Computed values

With DFT (r2SCAN), we obtain for CaMg9Al3 in C2/m a nearest neighbours (Al–Al) of 2.83 Å, a nearest neighbours (Mg–Al) of 2.83 Å, a nearest neighbours (Mg–Mg) of 2.95 Å and a nearest neighbours (Ca–Mg) of 3.55 Å. Calculations on TlSc(SO4)2 in C2/m with r2SCAN shifted to the HSE06 gap yield an onset of direct absorption at 1 per μm of 6.58 eV, a theoretical onset above band gap of 0.23 eV, an onset of direct absorption at 10 per μm of 6.72 eV, a direct absorption at 589 nm of 0.00 per μm and an efficiency of an ideal solar cell 0.5 μm thick by direct absorption of 0.0 %.